Calculated properties

According to TASK, InGa4AlN6 (space group P3m1) has a me* of 0.23 m₀.
At the rVV10 level, Tl4I3Cl (space group Cm) shows a me* of 0.32 m₀.